First-principles data

| Formula | System | Functional | Remark | Isotropic Zr-91 hyperfine coupling of the atom with the most spin (charge state -1) [MHz] |
|---|---|---|---|---|
| oxygen vacancy (V_O) close to the interface between amorphous ZrO<sub>2</sub> and amorphous SiO<sub>2</sub> | site in the amorphous ZrO<sub>2</sub> film, 0.6 Å off interface 2, bonds to 1 silicon and 2 zirconium | HSE06 | one site in one model; this method missed its lab check | -79.4 |